formula & symmetry & functional & frequency of the lowest Γ-point optical mode (negative values denote imaginary frequencies) [cm-1] & average high-frequency dielectric constant & isotropically averaged refractive index n(λ → ∞) \\
\hline
PbMgO2 & #129 & PBE & 22.13 & 5.932 & 2.436 \\